- Bi2Te3-type In2Te3 (space group R-3m), Zr substituting for In, 1 in 14: r2SCAN meta-GGA DOS near EF (about ±0.4 eV) 0.241 states/eV per atom